| formula | space group | case | theory | remark | result | lab value |
|---|---|---|---|---|---|---|
| CoPtSe4 | - | 2D sheet | HSE06 hybrid DFT | - | work function φ 6.14 eV | - |
| Fe4GaGe3 | R3 | - | PBEsol+DMFT | - | max. long-lived d moment (PM state) 0.757 μB; maximum instantaneous local moment of a d shell 1.836 μB | - |
| 1T-TiS2 | P-3m1 | Rh_Ti defect, 1 of 9 replaced | r2SCAN+D3(BJ) | - | calculated width of the largest electronic gap close to EF 0.277 eV; calculated gap between the highest occupied and lowest unoccupied levels 0.000 eV | undoped TiS2 (P-3m1): band gap = 0.2 eV (approximate, degenerate semiconductor) |
| RuIr2Cu2Al4 (100) | I-4m2 | 8.1 Å thick film | HSE06 hybrid DFT | - | electronic density of states near the Fermi level (within about 0.2 eV) 0.342 states/eV per atom | - |
| FeIr2Rh | I-4m2 | - | PBEsol+DMFT | - | max. long-lived d moment (PM state) 1.960 μB; maximum instantaneous local moment of a d shell 2.493 μB; m*/m_band 2.812 | - |
| Ga6Al2P7Sb | P1 | In substituting for Al (next to 2 P and 2 Sb), 1 in 4 | BLYP | doubtful: it includes the strain energy of another functional's geometry | substitution energy 1.31 eV | - |
| 1T-VS2 | P-3m1 | - | rVV10 | - | electronic density of states near the Fermi level (within about 0.4 eV) 0.619 states/eV per atom; spin polarization around the Fermi energy 12.40 %; maximum atom-resolved spin moment 0.594 μB | - |
| PbTl2OsO6 | R-3 | - | HSE06 hybrid DFT | - | calculated width of the largest electronic gap close to EF 0.584 eV; calculated gap between the highest occupied and lowest unoccupied levels 0.584 eV | - |
| Pd2CuIn | P3m1 | (11-20) surface, 4.4 Å film | DFT (PBEsol) | - | work function φ 4.50 eV | - |
| rock-salt ScN | Fm-3m | - | optB88-vdW | - | calculated gap between the highest occupied and lowest unoccupied levels 0.000 eV | - |
| Ti3Sn | Pm-3m | Zn_Sn defect, 25% Zn-doped | r2SCAN meta-GGA | - | lattice constant a 4.115 Å; mean distance between the dopant and its 12 nearest neighbours 2.872 Å; relative change in volume per atom -2.816 % | - |
| Pd7CuAs2 (100) | I4/mmm | 4.0 Å thick film | HSE06 hybrid DFT | doubtful | work function φ 4.64 eV | - |
| Sc3Pt2Sn3 (10-10) | P-62m | 6.4 Å thick film | WC | - | work function φ 3.92 eV | - |
| MgCu3Ga2 (10-10) | P6_3/mmc | 3.6 Å thick film | HISS | - | work function φ 4.38 eV | - |
| CoAuAgSn2 | P3m1 | (11-20) surface, 6.5 Å film | r2SCAN meta-GGA | - | net magnetic moment μ 0.26 Bohr magnetons per atom | - |
| BiAt | C2/m | neutral At vacancy (site 2 of 2), 24-atom cell | HSE06+D3(BJ) | - | calculated width of the largest electronic gap close to EF 0.389 eV; calculated gap between the highest occupied and lowest unoccupied levels 0.000 eV | - |
| Mg14GaSn | Amm2 | H_i (q = 0) defect, supercell size: 32 atoms, reference: pure elements | PET-OMat-S (machine-learned potential) | - | E_form 0.23 eV | - |
| La3RhAg2In3 | P31m | Zn_In defect, 1 of 9 replaced | DFT (PBEsol) | - | substitution energy 0.60 eV | - |
| CdZn2S2Te | P3m1 | V_S (q = 0) defect (next to 1 Cd and 3 Zn), supercell size: 24 atoms, reference: pure elements | DFT-LDA | doubtful: it includes the strain energy of another functional's geometry | E_form 3.40 eV | - |
| Y5Rh2Pd | Fmmm | Pd_Rh (q = 0) defect, supercell size: 32 atoms, reference: pure elements | PET-OMat-S (machine-learned potential) | - | E_form 0.10 eV | - |
| La5Ag3 | P4/mmm | Hf_La defect (next to 8 Ag and 6 La), 1 of 20 replaced | DFT (PBEsol) | - | electronic density of states near the Fermi level (within about 0.4 eV) 1.158 states/eV per atom | - |
| Mg3Y3IrPt2 (10-10) | P-62m | 18.9 Å thick film | r2SCAN meta-GGA | - | electronic density of states near the Fermi level (within about 0.2 eV) 0.659 states/eV per atom | - |
| InSiTe3 | P-31m | Bi_Si defect, 1 of 6 replaced | r2SCAN+D3(BJ) | - | lattice constant a 7.171 Å; cell length c 7.194 Å; mean distance between the dopant and its 4 nearest neighbours 2.860 Å; relative change in volume per atom 2.115 % | - |
| Ca2AgIn | Fm-3m | Au_Ag defect, 1 of 8 replaced | HSE06 hybrid DFT | - | electronic density of states near the Fermi level (within about 0.4 eV) 0.521 states/eV per atom | - |
| KAcCl4 | P4/mmm | V_Cl (q = 0) defect, 24-atom simulation cell | HISS | - | calculated width of the largest electronic gap close to EF 4.894 eV; calculated gap between the highest occupied and lowest unoccupied levels 1.147 eV; total spin moment per cell 1 μB; maximum atom-resolved spin moment 0.072 μB | - |
| MnFeSn4 | I422 | Re_Mn defect, 1 of 4 replaced | r2SCAN+rVV10 | - | substitution energy 0.40 eV | - |
| In2Al2PSbAs2 | Cmm2 | - | HSE06 hybrid DFT | - | crystallographic density Dx 4.627 g/cm3; mean nearest-neighbor separation 2.507 Å; lattice constant a 8.389 Å; unit-cell edge length b 8.421 Å; cell length c 5.956 Å; mean nearest-neighbour (NN) distance of arsenic for a coordination number of 4 2.565 Å | - |
| Au3Ag2 (110) | I4/mmm | 6.1 Å thick film | DFT (PBEsol) | - | specific surface energy 1.19 J m⁻² | - |
| ZrCo6Si6 | P6/mmm | - | DFT (PBEsol) | - | electronic density of states near the Fermi level (within about 0.4 eV) 0.639 states/eV per atom; modulus of rigidity (Hill average) 139.8 GPa; polycrystalline Young's modulus (Hill) 346.3 GPa; single-crystal elastic constant C11 386.9 GPa; single-crystal elastic constant C12 108.7 GPa; single-crystal elastic constant C13 124.3 GPa | - |
| LiAgInGaS4 | C2 | - | DFT (PBEsol) | - | average volume per atom 22.0 Å³/atom | - |
| LiSc2RuO6 | P21/c | neutral Li-on-Ru antisite, 40-atom cell, from the pure elements | vdW-DF2 | not the ground state; doubtful: it includes the strain energy of another functional's geometry | E_form 2.03 eV | - |
| Nb5Ir7 | Pmm2 | Ag_Ir defect (site 5 of 5), 1 of 14 replaced | HSE06 hybrid DFT | - | substitution energy 1.99 eV | - |